Relaxed structures from a DFT study of Te on P's site at the P core of the 30° Shockley partial in InP (F-43m)

They can include metastable forms and reference structures, such as a clean host or a free molecule. Learned potentials proposed many of the starting structures, and made any amorphous part.

The defect in the dipole's cell (In288P287Te, charge +1), relaxed in r2SCAN:
576
Lattice="22.3452 -20.4671 0.9988 21.172 20.4671 -0.9253 0 0 16.707" pbc="T T T"
P 13.019 9.823 -0.401
In 27.551 7.215 -0.258
P 27.513 9.772 -0.259
In 15.453 10.649 -0.272
In 29.908 10.636 -0.345
In 17.988 3.839 -0.15
P 17.903 6.39 -0.223
P 25.145 6.372 -0.196
In 20.323 7.228 -0.19
P 20.286 9.782 -0.206
In 22.7 10.623 -0.204
P 15.47 13.205 -0.247
P 22.693 13.18 -0.164
In 17.895 14.048 -0.171
In 25.099 14.019 -0.201
In 25.223 3.817 -0.135
P 17.963 16.604 -0.078
P 25.112 16.576 -0.116
In 20.383 17.469 -0.058
In 15.871 0.442 0.037
In 22.943 0.414 0.025
P 13.529 -0.486 0.135
In 27.996 -2.978 0.236
In 13.555 -3.047 0.293
P 30.528 -7.226 0.394
P 32.974 -3.739 0.37
In 11.18 -6.586 0.486
In 32.949 -6.316 0.486
P 11.234 -4.068 0.501
P 8.736 -7.287 0.615
In 6.33 -3.055 0.75
In 35.414 -2.925 0.849
P 6.371 -0.481 0.902
In 4.043 0.459 0.991
P 42.96 -0.44 1.098
In 40.562 0.425 1.165
P 35.617 -0.394 1.279
P 4.369 3.003 1.262
P 6.918 6.448 1.439
In 6.743 3.927 1.533
In 35.923 3.885 1.517
P 9.981 -0.642 1.623
P 35.968 6.437 1.556
In 9.375 7.228 1.647
P 33.519 3.126 1.687
In 31.146 7.283 1.699
P 31.13 9.83 1.727
In 11.8 10.687 1.673
P 11.965 2.924 1.803
P 14.262 6.395 1.774
P 28.763 6.384 1.825
P 16.661 9.794 1.828
In 26.313 10.62 1.837
In 14.374 3.842 1.88
In 28.827 3.824 1.887
P 21.529 6.377 1.906
In 16.689 7.24 1.858
In 23.941 7.221 1.893
P 23.905 9.778 1.882
In 19.082 10.637 1.883
P 19.092 13.194 1.92
P 26.305 13.178 1.873
In 21.506 14.043 1.935
P 31.262 -0.454 1.978
P 19.193 2.976 1.96
P 26.428 2.968 1.958
In 21.607 3.823 1.971
P 21.56 16.602 2.027
In 23.968 17.463 2.001
P 24.175 -0.441 2.111
In 12.261 0.387 2.143
In 19.353 0.427 2.136
In 26.577 0.415 2.072
In 21.925 -16.616 2.249
P 16.95 -0.429 2.187
P 19.524 -17.483 2.296
P 22.001 -14.06 2.335
In 24.41 -13.202 2.348
In 21.994 -6.391 2.34
P 21.929 -3.837 2.264
In 17.106 -2.984 2.3
In 24.342 -2.991 2.272
In 33.506 0.66 2.332
In 17.196 -13.192 2.396
P 17.201 -10.638 2.425
P 24.442 -10.647 2.373
In 19.607 -9.793 2.375
In 26.86 -9.799 2.417
P 19.583 -7.237 2.358
P 26.855 -7.244 2.385
In 14.754 -6.409 2.447
P 14.712 -3.85 2.409
P 29.232 -3.837 2.358
In 31.651 -2.948 2.395
In 29.277 -6.391 2.463
In 9.965 -3.115 2.477
P 31.73 -10.671 2.568
In 12.376 -9.828 2.566
P 12.36 -7.277 2.61
P 34.163 -7.21 2.603
In 7.535 -6.454 2.716
In 36.6 -6.392 2.83
P 7.565 -3.9 2.78
In 7.835 0.42 2.798
P 36.656 -3.836 2.92
In 39.102 -3.006 3.017
P 2.968 -0.441 3.1
P 39.368 -0.458 3.235
In 0.576 0.434 3.161
In 36.976 0.375 3.348
P 8.146 2.918 3.426
P 37.095 2.959 3.569
P 10.595 6.326 3.746
In 34.773 7.265 3.662
In 10.602 3.753 3.783
In 32.378 3.985 3.803
P 32.344 6.513 3.792
In 13.02 7.227 3.845
P 13.01 9.795 3.778
In 29.927 10.648 3.829
In 27.559 7.232 3.915
P 27.525 9.789 3.916
In 15.437 10.644 3.906
P 15.455 13.204 3.931
P 15.558 2.97 4
P 30.035 2.966 3.962
In 17.982 3.823 4.041
In 25.222 3.821 4.038
P 17.898 6.378 3.958
P 25.154 6.378 3.979
In 20.318 7.225 3.99
P 20.29 9.782 3.972
In 22.704 10.632 3.974
P 22.714 13.192 4.011
In 17.88 14.044 4.011
In 25.123 14.045 3.975
In 30.122 0.387 4.107
P 22.819 2.97 4.067
P 17.939 16.6 4.112
P 25.188 16.61 4.056
In 20.357 17.463 4.125
P 27.731 -0.451 4.198
P 20.584 -0.438 4.21
In 15.673 0.421 4.241
In 22.979 0.419 4.19
P 23.109 -17.475 4.341
In 20.722 -2.989 4.347
In 18.31 -16.627 4.394
In 25.514 -16.604 4.364
P 25.625 -14.049 4.438
In 20.789 -13.206 4.43
P 23.206 -7.241 4.436
In 18.378 -6.395 4.449
P 18.32 -3.841 4.381
P 25.563 -3.844 4.379
In 27.983 -2.992 4.421
P 13.229 -0.439 4.373
P 18.385 -14.065 4.472
In 28.037 -13.17 4.527
P 20.811 -10.648 4.462
P 28.087 -10.62 4.525
In 16.001 -9.801 4.525
In 23.222 -9.796 4.458
P 15.976 -7.248 4.518
In 25.625 -6.398 4.463
P 32.989 -3.725 4.544
In 13.481 -2.993 4.477
P 13.603 -10.659 4.621
In 30.52 -9.782 4.638
P 30.533 -7.214 4.572
In 11.117 -6.368 4.669
In 32.953 -6.305 4.663
P 11.062 -3.772 4.686
P 8.736 -7.264 4.795
In 6.43 -3.008 4.902
In 35.455 -2.967 5.021
P 6.737 -0.444 4.984
In 4.29 0.427 5.132
In 33.592 0.653 5.13
P 42.875 -0.444 5.289
In 40.484 0.429 5.37
P 4.44 2.983 5.414
P 35.839 -0.47 5.482
In 6.873 3.825 5.497
P 6.932 6.387 5.589
In 35.948 3.894 5.674
P 35.976 6.443 5.739
In 9.362 7.22 5.801
In 11.797 10.682 5.845
P 11.85 2.89 5.943
P 33.562 3.104 5.86
In 31.141 7.291 5.899
P 31.13 9.835 5.909
In 14.286 3.802 6.046
In 28.816 3.829 6.029
P 14.237 6.364 5.955
P 28.758 6.388 5.998
In 16.668 7.221 6.032
P 16.651 9.78 6
In 26.312 10.615 6.013
P 19.204 2.974 6.139
P 26.42 2.969 6.131
In 21.615 3.822 6.149
P 21.532 6.376 6.081
In 23.944 7.219 6.067
P 23.904 9.775 6.058
In 19.075 10.628 6.057
P 19.093 13.186 6.091
P 26.298 13.171 6.054
In 21.507 14.041 6.104
P 31.469 -0.38 6.182
P 21.569 16.6 6.189
In 23.977 17.473 6.152
P 16.974 -0.439 6.286
P 24.149 -0.445 6.303
In 19.37 0.424 6.272
In 26.539 0.415 6.273
In 21.904 -16.612 6.434
P 19.502 -17.48 6.476
P 21.994 -14.055 6.513
In 24.404 -13.192 6.523
P 24.442 -10.636 6.549
P 19.581 -7.236 6.543
In 21.992 -6.392 6.521
P 14.713 -3.859 6.536
P 21.925 -3.839 6.45
P 29.258 -3.811 6.532
In 17.106 -2.992 6.457
In 24.338 -2.993 6.453
In 17.203 -13.188 6.573
P 17.202 -10.635 6.61
In 19.608 -9.791 6.556
In 26.859 -9.78 6.605
P 26.863 -7.225 6.565
In 14.76 -6.416 6.605
In 29.289 -6.371 6.64
In 31.681 -2.903 6.571
In 12.106 0.399 6.564
P 31.729 -10.677 6.742
In 12.376 -9.83 6.7
P 12.362 -7.28 6.696
P 34.16 -7.214 6.779
In 7.527 -6.46 6.9
In 9.928 -3.111 6.912
In 36.594 -6.399 7.02
P 7.529 -3.91 6.989
P 36.642 -3.843 7.128
In 39.079 -2.993 7.206
P 2.999 -0.43 7.179
In 7.683 0.437 7.216
In 0.601 0.436 7.272
P 39.304 -0.442 7.458
In 36.913 0.454 7.604
P 8.101 2.956 7.58
P 9.933 -0.634 7.734
P 37.091 3.008 7.76
In 34.76 7.278 7.839
P 10.578 6.327 7.914
In 10.568 3.752 7.957
In 32.365 3.901 7.952
P 32.353 6.455 7.96
In 13.002 7.225 8.018
P 13.007 9.794 7.952
In 29.91 10.632 8.008
P 29.999 3.001 8.128
P 17.899 6.388 8.131
In 27.552 7.214 8.096
P 20.285 9.782 8.148
P 27.514 9.771 8.094
In 15.437 10.634 8.081
In 22.699 10.625 8.15
P 15.464 13.193 8.106
In 30.178 0.454 8.211
P 15.561 2.975 8.152
P 22.82 2.966 8.248
In 17.977 3.838 8.204
In 25.225 3.816 8.219
P 25.146 6.371 8.157
In 20.32 7.227 8.164
P 22.696 13.182 8.189
In 17.888 14.042 8.181
In 25.102 14.027 8.15
P 25.126 16.584 8.232
P 27.784 -0.433 8.345
P 17.959 16.599 8.274
In 20.379 17.466 8.292
P 20.538 -0.435 8.396
In 15.865 0.441 8.39
In 22.944 0.413 8.379
P 23.13 -17.475 8.5
In 25.546 -16.61 8.497
In 20.705 -2.986 8.525
P 13.525 -0.481 8.492
In 18.317 -16.616 8.58
P 25.627 -14.055 8.599
In 20.791 -13.201 8.609
P 20.815 -10.644 8.64
In 23.225 -9.792 8.636
P 23.214 -7.237 8.613
In 18.364 -6.392 8.629
In 25.629 -6.385 8.64
P 18.297 -3.835 8.56
P 25.576 -3.832 8.555
In 13.551 -3.039 8.646
In 27.997 -2.976 8.591
P 18.388 -14.057 8.652
In 28.051 -13.21 8.67
P 28.089 -10.648 8.693
In 15.984 -9.797 8.704
P 15.956 -7.239 8.7
P 30.528 -7.222 8.748
P 32.974 -3.739 8.723
P 13.575 -10.632 8.798
In 30.514 -9.791 8.809
In 11.179 -6.576 8.835
In 32.949 -6.316 8.84
P 11.229 -4.057 8.843
P 8.74 -7.292 8.965
In 6.341 -3.018 9.079
In 35.414 -2.925 9.203
P 6.383 -0.451 9.205
In 4.051 0.468 9.334
P 42.952 -0.443 9.444
In 40.558 0.424 9.516
P 35.617 -0.395 9.633
P 4.399 3.002 9.595
In 6.847 3.84 9.624
P 6.918 6.394 9.774
In 35.922 3.885 9.872
P 35.968 6.436 9.911
P 9.983 -0.647 9.976
P 33.519 3.126 10.042
In 9.355 7.218 9.968
In 11.796 10.679 10.021
P 11.896 2.923 10.088
P 14.249 6.385 10.122
In 31.147 7.283 10.054
P 31.131 9.83 10.082
In 14.311 3.831 10.204
In 28.829 3.824 10.242
P 28.763 6.384 10.179
In 16.677 7.231 10.209
In 23.941 7.22 10.246
P 16.654 9.787 10.18
P 23.904 9.776 10.235
In 19.076 10.632 10.235
In 26.312 10.618 10.189
P 26.303 13.175 10.224
P 31.262 -0.453 10.332
P 19.194 2.974 10.307
P 26.43 2.968 10.312
In 21.607 3.821 10.323
P 21.528 6.375 10.258
P 19.088 13.189 10.273
In 21.501 14.039 10.286
In 23.963 17.456 10.342
In 26.577 0.415 10.426
P 21.555 16.598 10.378
P 16.95 -0.43 10.538
P 24.176 -0.441 10.465
In 12.249 0.409 10.493
In 19.353 0.425 10.489
P 19.516 -17.483 10.647
In 21.915 -16.615 10.594
P 21.929 -3.837 10.618
In 24.342 -2.99 10.627
P 21.999 -14.059 10.686
In 24.41 -13.203 10.69
P 24.441 -10.646 10.725
In 19.607 -9.792 10.729
P 19.583 -7.237 10.712
P 26.853 -7.238 10.739
In 21.994 -6.391 10.694
P 29.231 -3.836 10.712
In 17.106 -2.984 10.652
In 31.651 -2.948 10.748
In 33.506 0.66 10.686
In 17.196 -13.193 10.75
P 17.201 -10.638 10.779
In 26.856 -9.792 10.767
In 14.754 -6.408 10.8
In 29.276 -6.39 10.817
P 14.711 -3.849 10.76
In 9.963 -3.116 10.826
P 31.727 -10.679 10.918
In 12.376 -9.826 10.917
P 12.359 -7.275 10.958
P 34.162 -7.216 10.956
In 7.533 -6.457 11.059
P 7.562 -3.905 11.109
In 7.833 0.42 11.112
In 36.597 -6.396 11.182
P 36.655 -3.839 11.273
In 39.101 -3.008 11.37
P 2.954 -0.448 11.432
In 0.566 0.431 11.505
P 39.368 -0.46 11.589
In 36.977 0.374 11.702
P 8.149 2.924 11.683
P 37.095 2.958 11.924
In 34.773 7.266 12.016
In 10.603 3.75 12.108
P 10.592 6.322 12.079
P 32.344 6.513 12.147
P 13.008 9.792 12.129
In 32.379 3.985 12.158
In 13.017 7.224 12.193
In 29.926 10.651 12.182
P 15.551 2.968 12.316
P 30.036 2.966 12.317
P 17.895 6.375 12.307
P 25.153 6.378 12.331
In 20.316 7.222 12.341
In 27.558 7.232 12.269
P 20.287 9.779 12.323
P 27.525 9.789 12.269
In 15.436 10.642 12.258
In 22.701 10.626 12.326
P 15.454 13.203 12.284
In 25.116 14.033 12.325
P 22.819 2.97 12.419
In 17.976 3.82 12.38
In 25.222 3.821 12.392
P 22.707 13.186 12.363
In 17.879 14.042 12.363
P 25.171 16.597 12.405
In 22.978 0.419 12.544
In 30.122 0.387 12.461
P 17.939 16.599 12.465
In 20.357 17.461 12.476
P 27.732 -0.452 12.553
P 20.584 -0.438 12.563
In 15.672 0.422 12.589
P 23.101 -17.477 12.681
In 18.311 -16.628 12.748
In 25.504 -16.605 12.664
P 18.319 -3.841 12.734
P 25.563 -3.844 12.734
In 20.722 -2.99 12.701
P 13.226 -0.438 12.715
P 18.385 -14.065 12.826
P 25.62 -14.051 12.783
In 20.789 -13.207 12.781
In 28.035 -13.176 12.835
P 20.81 -10.648 12.816
In 23.222 -9.796 12.81
P 23.206 -7.241 12.79
In 18.378 -6.395 12.803
In 25.624 -6.397 12.818
In 13.48 -2.993 12.827
In 27.983 -2.992 12.775
P 28.086 -10.626 12.867
In 16.001 -9.801 12.879
P 15.976 -7.249 12.871
P 30.532 -7.218 12.925
P 32.988 -3.727 12.897
P 13.602 -10.658 12.973
In 30.519 -9.787 12.985
In 11.117 -6.374 13.019
In 32.952 -6.307 13.014
P 11.063 -3.779 13.033
P 8.732 -7.26 13.145
In 6.415 -3.055 13.229
P 6.686 -0.486 13.268
In 35.455 -2.968 13.373
In 4.254 0.408 13.467
In 33.593 0.653 13.484
P 42.877 -0.445 13.641
In 6.739 3.887 13.585
In 40.485 0.428 13.723
P 4.378 2.968 13.745
P 35.84 -0.471 13.836
P 6.922 6.405 13.922
In 35.95 3.894 14.029
P 35.977 6.443 14.093
In 9.371 7.213 14.128
P 33.564 3.103 14.215
In 11.797 10.683 14.194
P 11.892 2.894 14.273
P 14.244 6.368 14.305
In 31.139 7.294 14.252
P 31.128 9.838 14.263
In 14.331 3.804 14.379
In 28.815 3.829 14.383
P 21.531 6.376 14.433
P 28.757 6.389 14.352
In 16.675 7.225 14.383
In 23.943 7.219 14.42
P 16.654 9.783 14.353
P 23.904 9.775 14.411
In 19.077 10.629 14.409
In 26.312 10.615 14.366
P 19.093 13.187 14.445
P 26.297 13.172 14.407
P 31.47 -0.381 14.535
P 19.199 2.975 14.484
P 26.419 2.969 14.485
In 21.612 3.822 14.5
In 21.507 14.04 14.458
P 21.567 16.601 14.543
In 23.975 17.466 14.506
P 16.972 -0.437 14.637
In 19.369 0.425 14.624
In 26.539 0.416 14.627
P 24.148 -0.445 14.657
P 19.507 -17.481 14.829
In 21.911 -16.613 14.783
P 21.925 -3.839 14.804
In 17.106 -2.991 14.809
In 24.338 -2.994 14.808
P 21.994 -14.057 14.865
In 17.204 -13.189 14.927
In 24.401 -13.192 14.866
P 24.443 -10.638 14.901
In 19.608 -9.792 14.91
P 19.581 -7.237 14.896
P 26.864 -7.232 14.918
In 21.992 -6.393 14.876
P 14.712 -3.86 14.886
P 29.259 -3.814 14.885
In 31.681 -2.904 14.924
In 12.129 0.404 14.908
P 17.202 -10.635 14.964
In 26.862 -9.789 14.952
P 12.361 -7.281 15.049
In 14.759 -6.417 14.957
In 29.289 -6.374 14.993
P 31.728 -10.684 15.094
In 12.376 -9.831 15.054
P 34.159 -7.214 15.132
In 7.525 -6.456 15.254
P 7.526 -3.899 15.342
In 9.945 -3.14 15.267
In 36.595 -6.398 15.372
P 36.643 -3.842 15.481
P 2.998 -0.432 15.537
In 7.628 0.14 15.529
In 39.081 -2.993 15.559
In 0.598 0.434 15.628
P 39.308 -0.441 15.813
Te 8.134 2.954 15.933
In 36.915 0.453 15.957
P 9.96 -0.656 16.09
P 37.096 3.008 16.114
In 34.76 7.278 16.192
In 32.364 3.901 16.305
P 10.607 6.391 16.274
P 32.352 6.456 16.312
In 10.891 3.868 16.368
In 13.043 7.266 16.373
P 15.572 2.978 16.507
P 29.998 3 16.481
In 30.177 0.453 16.564
P 22.816 2.967 16.6
P 20.537 -0.433 16.749
P 27.784 -0.435 16.698
P 23.132 -17.477 16.855
In 18.323 -16.618 16.935
In 25.541 -16.597 16.857
P 18.296 -3.833 16.914
P 25.576 -3.836 16.908
In 20.704 -2.985 16.879
P 18.39 -14.058 17.006
P 25.62 -14.049 16.953
In 20.794 -13.202 16.963
In 28.039 -13.213 17.017
P 28.091 -10.653 17.045
P 20.817 -10.645 16.993
In 23.227 -9.794 16.99
P 23.214 -7.239 16.966
In 18.363 -6.391 16.982
In 25.631 -6.39 16.993
In 15.984 -9.796 17.057
P 15.955 -7.239 17.053
P 13.575 -10.631 17.151
In 30.516 -9.795 17.162
